Simulation summary

Calculations on gaseous TiF4(NHMe2) with PBE0-D3(BJ) yield a dipole moment μ of 5.39 D, an orbital energy of the HOMO of -8.86 eV, a calculated HOMO-LUMO energy gap of 6.65 eV, a zero-point vibrational energy of 277.3 kJ mol⁻¹, a standard entropy S° at 298 K of 422 J/(mol K) and a harmonic ν̃ of the most intense IR band of 754 cm⁻¹.

Calculations on gaseous Si(iPr)3 (name: triisopropylsilicon) with ωB97M-V without VV10//ωB97X-D3(BJ) yield a permanent dipole moment of 0.68 D.

Calculations on gaseous GeH3(NHMe) with PBE0-D3(BJ) yield a dipole moment μ of 0.85 D, an orbital energy of the HOMO of -6.68 eV, a calculated HOMO-LUMO energy gap of 6.43 eV, a zero-point vibrational energy of 203.1 kJ mol⁻¹, a standard entropy S° at 298 K of 315 J/(mol K) and a harmonic ν̃ of the most intense IR band of 2085 cm⁻¹.

With scalar-relativistic r²SCAN, we obtain for an isolated system of one neutral neon atom and one neutral xenon atom (lowest electronic state found, positive if the Xe end is positive) a dipole moment at R = 0.2 Å of 3.60 D, a dipole moment at R = 0.25 Å of 2.38 D, a dipole moment at R = 0.3 Å of 2.68 D, a dipole moment at R = 0.35 Å of 1.25 D, a dipole moment at R = 0.4 Å of -1.32 D and a dipole moment at R = 0.45 Å of -1.04 D.

Calculations on an isolated system of one neutral potassium atom and one neutral bromine atom (lowest electronic state found, positive if the Br end is positive) with scalar-relativistic r²SCAN yield a dipole moment at R = 1.8 Å of -4.90 D, a dipole moment at R = 2 Å of -6.29 D, a dipole moment at R = 2.2 Å of -7.38 D and a dipole moment at R = 2.4 Å of -8.37 D.

Calculations on an isolated system of one neutral phosphorus atom and one neutral potassium atom (lowest electronic state found, positive if the K end is positive) with scalar-relativistic r²SCAN yield a dipole moment at R = 0.45 Å of 0.89 D, a dipole moment at R = 0.5 Å of 0.96 D, a dipole moment at R = 0.6 Å of 1.35 D, a dipole moment at R = 0.7 Å of 3.63 D, a dipole moment at R = 0.8 Å of 2.99 D and a dipole moment at R = 0.9 Å of 3.10 D.

Calculations on an isolated system of one neutral boron atom and one neutral lutetium atom (lowest electronic state found, positive if the Lu end is positive) with scalar-relativistic r²SCAN yield a dipole moment at R = 1.6 Å of 6.37 D, a dipole moment at R = 1.8 Å of 3.74 D and a dipole moment at R = 2 Å of 3.04 D.

With PBE0-D3(BJ), we obtain for gaseous CH2CHCHCHCCH a total dipole moment of 0.59 D, an E(HOMO) of -6.60 eV, a calculated HOMO–LUMO energy gap of 5.01 eV, a ZPE of 250.1 kJ mol⁻¹ and a standard entropy S° at 298 K of 327 J/(mol K).

With scalar-relativistic r²SCAN, we obtain for an isolated system of one neutral silicon atom and one neutral manganese atom (lowest electronic state found, positive if the Mn end is positive) a dipole moment at R = 1.6 Å of 1.54 D, a dipole moment at R = 1.8 Å of 2.17 D and a dipole moment at R = 2 Å of 2.54 D.

Calculations on gaseous Ni(hfac)2 (hfac: hexafluoroacetylacetonato) with PBE0-D3(BJ) (remark: a ground state's spin is unsure) yield a dipole moment μ of 0.50 D, an orbital energy of the HOMO of -8.22 eV, a calculated HOMO-LUMO energy gap of 5.06 eV, a zero-point vibrational energy of 356.0 kJ mol⁻¹, a standard entropy S° at 298 K of 729 J/(mol K) and a harmonic ν̃ of the most intense IR band of 1243 cm⁻¹.

Calculations on gaseous Hf(OSiH2OSiH2OSiH2OSiH2Cl)CpCl2 with ωB97X-D3(BJ) yield a total dipole moment of 3.19 D.

Calculations on an isolated system of one neutral carbon atom and one neutral argon atom (lowest electronic state found, positive if the Ar end is positive) with scalar-relativistic r²SCAN yield a dipole moment at R = 1.4 Å of 4.02 D, a dipole moment at R = 1.5 Å of 3.85 D, a dipole moment at R = 1.6 Å of 3.59 D, a dipole moment at R = 1.8 Å of 2.92 D, a dipole moment at R = 2 Å of 2.25 D and a dipole moment at R = 2.2 Å of 1.67 D.

Calculations on gaseous Ni(MeCp)H (name: hydrido(methylcyclopentadienyl)nickel) with ωB97M-V without VV10//ωB97X-D3(BJ) yield a permanent dipole moment of 1.83 D.

Calculations on an isolated system of one neutral arsenic atom and one neutral mercury atom (lowest electronic state found, positive if the Hg end is positive) with scalar-relativistic r²SCAN yield a dipole moment at R = 2.4 Å of -0.02 D, a dipole moment at R = 2.6 Å of 0.11 D and a dipole moment at R = 2.8 Å of 0.16 D.

With ωB97M-V without VV10//ωB97X-D3(BJ), we obtain for gaseous InH2(OSiMe3) (name: dihydrido(trimethylsiloxo)indium) a permanent dipole moment of 1.60 D.

Calculations on gaseous Nb(NH2)5 with PBE0-D3(BJ) yield a dipole moment μ of 0.23 D, an orbital energy of the HOMO of -6.51 eV, a calculated HOMO-LUMO energy gap of 5.56 eV, a zero-point vibrational energy of 334.2 kJ mol⁻¹, a standard entropy S° at 298 K of 414 J/(mol K) and a harmonic ν̃ of the most intense IR band of 667 cm⁻¹.